DFT results

oxygen on Th(111) at -3% strain
functional: the mean of r2SCAN and BEEF-vdW
O chemisorption energy at 1/4 ML: -5.23 eV
energy of adsorption of additional oxygen from 1/4 up to 1/2 monolayer coverage: -5.18 eV
perpendicular O vibrational frequency at 1/4 ML: 337 cm^-1
energy cost of switching the first and second atomic layers with O on the surface: 0.00 eV/atom

O/Pt(111) (ε = +4%)
functional: r2SCAN (four layers)
differential Ead of O (θ from 1/2 to 1 ML): -0.14 eV